Computed values

formula & symmetry & system & expt. & functional & remark & formation energy [eV per atom] \\
\hline
Zn$_{2}$GaAl$_{3}$O$_{8}$ & Cm & - & - & PBE & - & -2.30 \\
indium zinc sulfide & Aem2 & - & - & LDA & doubtful: it includes the strain energy of another functional's geometry & -0.69 \\
magnesium cyanamide & R-3m & - & formation enthalpy = -60.3 kcal/mol (298 K) & MACE-MPA-0 (machine-learned potential) & - & -0.70 \\
In4As3N & P-43m & - & - & PBE & - & -0.03 \\
NbMoS$_{4}$ & - & ultrathin sheet & - & RPBE & - & -0.95 \\
MgMnTe4 & P21/c & - & - & PBEsol & - & -0.32 \\
K$_{2}$CuCl$_{4}$ & P4/mmm & - & K2CuCl4 (phase not stated): formation enthalpy = -1.635 eV/atom (single crystal, 298.15 K) & optB88-vdW & not the ground state; doubtful: it includes the strain energy of another functional's geometry & -1.67 \\
HfPtS2Se2 & C2/m & - & - & PBE+D3(BJ) & - & -0.90 \\
TaNbMn$_{4}$ & F-43m & - & - & r2SCAN & doubtful: it includes the strain energy of another functional's geometry & 0.03 \\
Pd2NCl & P42 & - & - & SevenNet-l3i5 (machine-learned potential) & - & 0.40 \\
MoSiC2 & P3m1 & P3m1 order with 38% unlike pairs & - & revPBE & doubtful: it includes the strain energy of another functional's geometry & 0.20 \\
TiMoRu$_{3}$Ir$_{3}$ & P4mm & - & - & rSCAN & doubtful: it includes the strain energy of another functional's geometry & -0.35 \\